DFT results

When the (110) facet of monoclinic InPdCa4 (C2/c) (14.5 Å thin film) is calculated with GGA-PBEsol, the work function φ is 3.28 eV.
We ran GGA-PBEsol on the (100) surface of Ba2IrO4 (I4/mmm) (6.0 Å film) and found that its work function φ is 3.19 eV.
When the (10-10) surface of CoNi2Ga6 (P-3m1) (3.5 Å film) is calculated with GGA-PBEsol, the work function φ is 4.24 eV.
When the (001) facet of tetragonal Ni4ZrP2 (P42/mnm) (7.1 Å thin film) is calculated with GGA-PBEsol, the work function φ is 4.60 eV.
We ran r2SCAN meta-GGA on the (100) surface of Ti4Nb4Zn (I4/mmm) (18.7 Å film) and found that its work function φ is 3.53 eV.
When the (100) facet of tetragonal NbZr2Si2 (P4/mbm) (10.3 Å thin film) is calculated with r2SCAN meta-GGA, the work function φ is 3.67 eV.
When the (010) facet of monoclinic Zn2Y3Si4 (C2/m) (8.1 Å thin film) is calculated with HSE06 hybrid DFT, the work function φ is 4.02 eV.
We ran BLYP on the (100) facet of tetragonal RhIr3 (I4/mmm) (9.5 Å thin film) and found that its work function φ is 4.90 eV.
When the (001) facet of orthorhombic AgPd4 (Immm) (6.9 Å thin film) is calculated with HISS, the work function φ is 5.16 eV.
When the (0001) facet of rhombohedral Ta3C2 (R-3c) (9.9 Å thin film) is calculated with GGA-PBEsol, the work function φ is 5.07 eV.
We ran MS0 on a slab cut parallel to the (110) plane of ordered NbW0.5Mo0.5 (≈9 Å thick, Mo → Ta substitution at the outermost Mo sites) and found that its work function φ is 4.64 eV.
We ran r2SCAN meta-GGA on the (100) facet of tetragonal AlZn2Pd5 (I4/mmm) (10.0 Å thin film) and found that its work function φ is 4.51 eV.
We ran PBEsol+SOC on the (100) facet of tetragonal Cu2PtCo (I4/mmm) (3.6 Å thin film) and found that its work function φ is 4.92 eV.
When the (100) facet of tetragonal Co2TmGe2 (I4/mmm) (3.9 Å thin film) is calculated with LDA+U (remark: doubtful), the work function φ is 4.46 eV.
When a slab cut parallel to the (100) plane of Cd2Cu9Ca (≈8 Å thick, Cd → Ag substitution at the outermost Cd sites) is calculated with HSE06 hybrid DFT, the work function φ is 4.25 eV.
When the (111) surface of Mg2Rh6C (Fm-3m) (13.6 Å film) is calculated with GGA-PBEsol, the work function φ is 4.81 eV.